{"formula": "gas-phase oxygen transfer Cu(acac) + N2O → CuO(acac) + N2", "case": "acac: acetylacetonate", "xc": "ωB97X-D3(BJ)", "entropy of the transition state of step 1 in the 2-step triplet path relative to the isolated reactants at 298 K and 1 bar [J/(mol K)]": -140.4, "zero-point energy contribution to the TS enthalpy, step 1 of 2, triplet path, relative to isolated reactants [kJ mol⁻¹]": 0.3}
{"formula": "amorphous 2:1:1 indium-gallium-zinc oxide", "case": "O atom (bonded to 4 In; 3.83 Å from the defect) at interstitial H (charge -1; as a hydroxyl; nearest metals Zn at 2.6 Å, Ga at 2.7 Å, In at 2.7 Å, In at 2.7 Å and Zn at 3.1 Å)", "xc": "LAK on r²SCAN geometries", "remark": "such values missed their lab check; a learned potential made the glass; it may ionize in a larger cell; metals trap two of the electrons, and in HSE06 such forms are almost never as stable as charge +1", "electric quadrupole coupling constant C_Q of the O-17 nucleus [MHz]": -2.04}